Simulation summary

Crystal	Space group	System	Functional	Remark	Drude plasma energy (mean over directions) [eV]	Drude plasma energy (along c) [eV]
Nb2W3Al	R-3m	on the lattice of Nb2V3Al	r2SCAN meta-GGA	doubtful	4.686	4.255